DFT results

Formula; Case; Method; Remark; Result
SH⁻ formation via V atom loss upon electron attachment to gas-phase V(SH); -; PBE0-D3(BJ)//ωB97X-D3(BJ); "not checked against measurements; a ground state's spin is unsure"; 0 K thermochemical limit for the reaction 1.43 eV
Si(100)-(2×1) with H-Si-Si-H surface dimers (one H per dimer atom); "reaction [C4H9O3P]H* + Ru(EtCp)2 → [C4H9O3P]Ru(EtCp)* + EtCpH (Ru(EtCp)2 = bis(ethylcyclopentadienyl)ruthenium) at a full inhibitor layer of butylphosphonic acid (bound by BuPO3H2 + H* → PC4H10O3* + H2; 5.1 per nm²), 1.18 nm² slab cell, gas phase at 10 Pa"; transition-state theory on r2SCAN+rVV10; "not checked against measurements; from a constrained structure, not a true saddle; with estimated vibrations"; "log10 of the prefactor of the reaction from the adsorbed state in s⁻¹ at 250 °C 11.1; log10(k/s⁻¹) from the adsorbed state at 250 °C -53.1"